| Crystal | Case | Method | Remark | Result |
|---|---|---|---|---|
| clean TiN (100) facet | reaction BuCN → C5H8N* + H* (by C-H scission, with the H going to the surface's N; BuCN = pentanenitrile), at a gas pressure of 10 Pa, in a 1.16 nm² simulation cell | transition-state theory on r²SCAN+rVV10 | this method missed its lab check on sticking probabilities; the product can fall back, so it assumes a further step that takes 1 s; with estimated vibrations | log₁₀ of the net reaction rate per surface site (s⁻¹) at 150 °C, side reactions ignored -8.0; log₁₀ of the net reaction rate per surface site (s⁻¹) at 250 °C, side reactions ignored -9.3; log₁₀ of the net reaction rate per surface site (s⁻¹) at 350 °C, side reactions ignored -10.1; log₁₀ of the net reaction rate per surface site (s⁻¹) at 450 °C, side reactions ignored -10.6 |
| bare Co(0001) | reaction Ru(EtCp)2 → C14H17Ru* + H* (by C-H scission; Ru(EtCp)2 = bis(ethylcyclopentadienyl)ruthenium), 0.84 nm² cell | rev-vdW-DF2//r²SCAN+rVV10 | not checked against measurements | energy of the adsorbed products relative to the separated reactants -1.28 eV |